{"formula": "triclinic PdAgF6", "sg": "P-1, No. 2", "xc": "SOGGA", "remark": "doubtful: the average over energy may be far from the value at the Fermi level itself, and can even change the other way", "density of states within about 0.4 eV of the Fermi level [states/eV per atom]": 0.571}
{"formula": "Mg2Ni3As", "sg": "P63/mmc", "xc": "HSEsol", "calculated band gap [eV]": 0.00}
{"formula": "Zr2AuC", "sg": "Cmcm", "xc": "AM05", "density of states within about 0.2 eV of the Fermi level [states/eV per atom]": 0.630}
{"formula": "monoclinic Zr5C4O", "sg": "C2/m, No. 12", "case": "silicon substituting for carbon (site 1 of 2), 1 in 12", "xc": "HSE12s", "density of states within about 0.4 eV of the Fermi level [states/eV per atom]": 0.244}
{"formula": "hexagonal niobium ditelluride (NbTe2)", "sg": "P-6m2, No. 187", "case": "atomically thin sheet, 3 layers", "xc": "HSEsol", "work function [eV]": 5.35}
{"formula": "monoclinic ordered GaSe0.75S0.25", "sg": "C2/m, No. 12", "case": "neutral selenium-on-gallium antisite defect (site 4 of 4), 32-atom cell", "xc": "rVV10", "net spin moment of the cell [μB]": 1, "largest spin moment on one atom [μB]": 0.343}
{"formula": "monoclinic Mg2Cd2ZnS5", "sg": "Cm, No. 8", "case": "copper substituting for zinc, 1 in 5", "xc": "PBEsol", "net spin moment of the cell [μB]": 1, "largest spin moment on one atom [μB]": 0.355}
{"formula": "orthorhombic Pt4In", "sg": "Imma, No. 74", "case": "(001) slab, 6.9 Å film", "xc": "SOGGA", "density of states within about 0.2 eV of the Fermi level [states/eV per atom]": 1.054}
{"formula": "monoclinic Ru2Si", "sg": "C2/m, No. 12", "case": "(001) slab, 21.7 Å film", "xc": "r2SCAN", "density of states within about 0.2 eV of the Fermi level [states/eV per atom]": 0.643}
{"formula": "monoclinic La3Ag4Sn2Ge2", "sg": "C2/m, No. 12", "case": "(110) slab, 12.9 Å film", "xc": "HSE06", "remark": "doubtful: it includes the strain energy of another functional's geometry", "surface energy [J/m2]": 1.07}
{"formula": "orthorhombic Cs2CuMnI5Cl", "sg": "Fmm2, No. 42", "xc": "PBEsol", "magnetic moment [μB/atom]": 0.40}
{"formula": "trigonal HfTiP", "sg": "P31m, No. 157", "case": "manganese substituting for hafnium, 1 in 9", "xc": "r2SCAN+rVV10", "density of states within about 0.4 eV of the Fermi level [states/eV per atom]": 0.672, "spin polarisation near the Fermi level [%]": 3.39, "net spin moment of the cell [μB]": 4.539, "largest spin moment on one atom [μB]": 3.873}